Simulation summary

Within DFT-r2SCAN, La substituting for Mo in β-MoGe2 in I4/mmm (1 in 9) is found to have a lattice constant a of 3.386 Å, a lattice constant c of 8.393 Å, a mean distance from the doped site to its 10 nearest neighbours of 2.906 Å and a change in volume per atom of 6.665 %. Se(Sb) in CsSnSb in #156 (1 in 9) was studied in r²SCAN+D3(BJ) (remark: doubtful), where its net spin moment of the cell equals 0.099 μB and its largest spin moment on one atom equals 0.008 μB. Within r²SCAN+D3(BJ), Ga₄Ge₄Te₃S in #6 is found to have a volume of 26 Å³ per atom. Within DFT-PBEsol, the (11-20) surface of BaPt in P63/mmc (10.0 Å film) is found to have a surface energy of 0.7 J/m². Within HISS, the Pb₅SSe₂Te₂(110) surface in #107 (8.8 Å film) is found to have a computed smallest direct gap of 1.609 eV. Within HSEsol, Ni(Si) in orthorhombic BeSiN₂ (1 in 8) is found to have a computed widest gap near the Fermi level of 3.296 eV, a computed gap between filled and empty levels of 1.062 eV, a net spin moment of the cell of 2 μB and a largest spin moment on one atom of 1.376 μB. the MgBeSe₂(010) surface in #8 (5.8 Å film) was studied in HISS, where its electron affinity equals 3.1 eV. Within OFR2, neutral Vac(Ti) in TiNb₂N₃ in #187 (48-atom cell) is found to have a density of states within about 0.4 eV of the Fermi level of 0.329 states/eV per atom.